Computed values

Cd₄PbS₃Se₂ (space group Imm2); GGA-PBEsol; formation energy per atom -0.53 eV atom⁻¹
CaMg₅As₄ (space group P3̄m1), -4.5% biaxial strain in the (10-10) plane; r²SCAN-L; E_strain 32.03 meV/atom; average in-plane stress (tensile positive) -5.544 GPa
cotunnite-type MgH₂; r²SCAN; wavenumber of the lowest-lying optical phonon at the Brillouin zone centre (negative if imaginary) 130.2 1/cm
ordered Rb₂NaP₀.₅As₀.₅ (space group P6̄m2); PET-MAD-S 1.6 (machine-learned potential); V/N 35.1 Å3/atom
VMnAl₂ (space group F4̄3m); HSE; V/N 12.5 Å3/atom
Cs₂Sr₂PBi (space group P4mm); mBEEF; theoretical smallest valence-to-conduction band gap at the same k-point 1.512 eV
TlZnRhI₆ (space group P312); r²SCAN; V/N 37.8 Å3/atom
CsRb3K2Tl2Te4 (space group Pm); HSE; theoretical electronic band gap 1.95 eV
SrNbNO2 (space group I4cm), +0.5% uniaxial strain along [110]; SevenNet-l3i5+D3(BJ) (machine-learned potential) (remark: without LO-TO splitting); highest optical phonon frequency at Γ 891 1/cm
ordered Ge₀.₂Si₀.₈C (space group I4̄); r²SCAN (remark: doubtful); CBM effective mass 0.29 m₀
HfTaVC2 (space group C2); DFT-LDA; density of states N(E) averaged over approximately EF ± 0.4 eV 0.370 states/eV per atom
SnSeTe (space group P3̄m1), on the lattice of PtSeTe; HSE; theoretical electronic band gap 0.00 eV
ordered Sc₀.₅Al₀.₅BN₂ (space group Pm); GGA-PBEsol; harmonic mean of the directional hole effective masses 1.239 m₀; frequency of the highest optical mode at Γ in the computed cell 1061 1/cm
Hf₃S₃SeTe₂ (space group P31m); HSE06+D3(BJ); formation energy per atom -1.51 eV atom⁻¹
InAl₂BN₄ (space group P4̄2m); PET-OMAD-S (machine-learned potential); mean κ_lat (T = 300 K) 47.45 W/(m K); κ_lat ⊥ c at 300 K 48.92 W/(m K); lattice thermal conductivity in the c direction at 300 K 44.49 W/(m K); average κL at 300 K (isotopically pure) 47.88 W/(m K)
BaSrCl4 (space group P4/nmm), 2 + 2 superlattice; DFT-LDA; CBM effective mass 0.37 m₀